r²SCAN predicts that an O atom (bonded to 1 In and 2 Ga at 1.83 to 2.15 Å) in amorphous InGaZnO4 of low density (4.75 g/cm³) (defect-free, quenched sample 8) (remark: such values missed their lab check; a learned potential made the glass) has a quadrupole coupling C_Q of ¹⁷O of 4.89 MHz and a field-gradient asymmetry η of 0.54.